Computed values

When NbPrNaKO5 (space group P4/nmm) is calculated with HSE06 (remark: 4f levels left out), the calculated band gap is 4.8 eV. When Y3AsO6 (space group R-3) is calculated with HSE06, the calculated band gap is 3.8 eV. When Ga3RuSm3 (space group C2/m) is calculated with r²SCAN+rVV10 (remark: 4f levels left out), the calculated band gap is 0.0 eV. When Li3PS4 (space group I-42m) is calculated with an optimally tuned hybrid, the calculated band gap is 5.1 eV. When FeCu5O8 (space group F-43m) is calculated with r²SCAN+U+rVV10, the calculated band gap is 0.1 eV. We ran HSE06 on InCdAgS3 (space group Cm) and found that its calculated band gap is 1.2 eV. We ran HSE06 on Bi2AsSe2 (space group C2/m) and found that its calculated band gap is 0.4 eV. We ran HSE06 on Nb15Sr24SbO64 (space group R3m) and found that its calculated band gap is 5.5 eV.